Crystal & Symmetry & Case & Method & Absolute Seebeck coefficient S(T = 600 K) at doping level N = 1e+18 cm⁻³ [μV/K] & Absolute Seebeck coefficient S(T = 600 K) at doping level N = 1e+19 cm⁻³ [μV/K] & Absolute Seebeck coefficient S(T = 600 K) at doping level N = 1e+20 cm⁻³ [μV/K] & Absolute Seebeck coefficient S(T = 600 K) at doping level N = 1e+21 cm⁻³ [μV/K] \\
\hline
rock-salt MgS & Fm-3m & holes & r2SCAN+SOC & 738 & 540 & 344 & 164 \\